AgCu2Ga5 (Cm), on the lattice of AgCu2Al5; DFT-HSE06; theoretical band gap 0.00 eV
Al$_4$O$_{12}$Ti$_2$Zr (R-3), uniaxial strain ∥ [11-20]: +3%, transverse dimensions constant; DFT-HSE06; theoretical band gap 4.59 eV
FeNi5 (Cmmm), on the lattice of FePd5; DFT-PBEsol; theoretical band gap 0.00 eV
FeRu$_6$W (P4/mmm), +1.12% [001]/[110] shear strain; DFT-HSE06 (remark: not the ground state); theoretical band gap 0.00 eV
Bi$_4$CrTe$_7$ (C2/m), biaxial ε$_∥$ = -1.6%, (010) plane; DFT-PBEsol; theoretical band gap 0.00 eV
Ni8Cd (I4/mmm); DFT-HSE06; theoretical band gap 0.00 eV
F$_5$MnNaRb (Pmmm); DFT-HSE06; theoretical band gap 2.86 eV
BiLi$_3$Te$_4$ (I4/mmm); DFT-r2SCAN; theoretical band gap 0.00 eV